DFT results

According to r2SCAN meta-GGA, ZrSi on AlAs(110) has an interfacial energy per unit area (γ_int) of 0.0679 J/m2. According to HSE06 + SOC, the In₀.₉₃₇₅Al₀.₀₆₂₅As₀.₈₇₅Sb₀.₁₂₅/In₀.₆₈₇₅Ga₀.₃₁₂₅As₀.₆₈₇₅Sb₀.₃₁₂₅ heterojunction, pseudomorphic on GaSb(001) has a CBO (In₀.₆₈₇₅Ga₀.₃₁₂₅As₀.₆₈₇₅Sb₀.₃₁₂₅ − In₀.₉₃₇₅Al₀.₀₆₂₅As₀.₈₇₅Sb₀.₁₂₅) of 0.0720 eV, a VBO (In₀.₉₃₇₅Al₀.₀₆₂₅As₀.₈₇₅Sb₀.₁₂₅ − In₀.₆₈₇₅Ga₀.₃₁₂₅As₀.₆₈₇₅Sb₀.₃₁₂₅) of -0.169 eV, a calculated Eg(In₀.₉₃₇₅Al₀.₀₆₂₅As₀.₈₇₅Sb₀.₁₂₅) of 0.250 eV and a calculated Eg(In₀.₆₈₇₅Ga₀.₃₁₂₅As₀.₆₈₇₅Sb₀.₃₁₂₅) of 0.153 eV. According to r²SCAN+rVV10, a LaTaO₄(001)/ZnSnP₂(110) stack, lattice match 2 has a work of separation of 0.893 J/m2, a smallest cross-interface atomic separation of 2.02 Å and an interfacial dipole of -1.70 eV. At the r²SCAN+rVV10 level, the WSSe monolayer (S side down)/Td-WTe₂ interface shows a work per unit area to rigidly separate the interface of 0.272 J/m2, an interlayer distance of 3.42 Å, a work function Φ of the contact of 4.49 eV and a sheet-induced vacuum level shift of -0.588 eV. At the r2SCAN meta-GGA level, SrTa₂Ir₂ intermetallic in I4/mmm (wavelength: 633, thickness: 10) shows a color coordinate b* of -2, a CIE 1976 a,b chroma of 4, a solar absorption efficiency of a flat surface of 51 %, a visible light transmittance of a film 10 nm thick of 33 %, a spectral bandwidth of optical hyperbolicity of 0.00 eV and an absolute reflectance anisotropy between polarizations at 633 nm of 17 points. At the r²SCAN+rVV10 level, P63/mmc Mg(0001) on R-3m RbTbSe2(0001) shows a smallest cross-interface atomic separation of 3.92 Å and an interfacial dipole of 2.01 eV. According to r²SCAN+rVV10, a GaSb(110)/cubic LaAlO₃(110) stack has a work of separation of 0.562 J/m2, a smallest cross-interface atomic separation of 1.92 Å and an interfacial dipole of 0.923 eV. According to r²SCAN+rVV10, a CuTe(001)/Rb₂S₅(001) stack has a smallest cross-interface atomic separation of 3.53 Å and an interfacial dipole of 0.322 eV. According to r²SCAN+rVV10, an In₅Cl₉(011̄2)/SnSe(100) [Pnma] stack has a work of separation of 0.186 J/m2, a smallest cross-interface atomic separation of 3.36 Å and an interfacial dipole of 0.270 eV. According to r²SCAN+rVV10 with HSE06 band edges, Xe(110) covered by Sc₂Te₃(001) has a VBO (Sc₂Te₃ − Xe) of 3.93 eV and a CBO (Sc₂Te₃ − Xe) of -2.72 eV. At the r²SCAN+rVV10 with HSE06 band edges level, Fm-3m NbN(100) on C2/m HgCdO2(010) (remark: this method failed a lab check: a barrier's change between two metals on one substrate) shows a Schottky barrier Φn of -0.0195 eV and a Schottky barrier Φp of 1.87 eV. According to r²SCAN+rVV10, a SrMg₂Sb₂(0001)/Sb₂Te₂Se(0001) stack has a work of separation of 0.385 J/m2, a smallest cross-interface atomic separation of 3.09 Å and an interfacial dipole of -0.00905 eV. At the r²SCAN+rVV10 level, the Ag(001)/ZnO(101̄0) interface shows an interfacial distance of 2.11 Å. According to r²SCAN+rVV10, the La(111)/Ta₂C(011̄2) interface has a work of separation of 3.00 J/m2, a Wad (capped at 2γ_metal) of 1.70 J/m2, a Young–Dupré contact angle of 0 ° and an interfacial distance of 2.18 Å. At the r²SCAN+rVV10 with HSE06 band edges level, the Cu(100)/CaSO₄(010) interface (remark: this method failed a lab check: a barrier's change between two metals on one substrate) shows a Schottky barrier Φn of 3.62 eV and a Schottky barrier Φp of 4.60 eV. According to r²SCAN+rVV10, P42/mmc PtS(112) on P4/nmm PrOI(001) has a work of separation of 0.382 J/m2, a smallest cross-interface atomic separation of 2.79 Å and an interfacial dipole of 0.963 eV.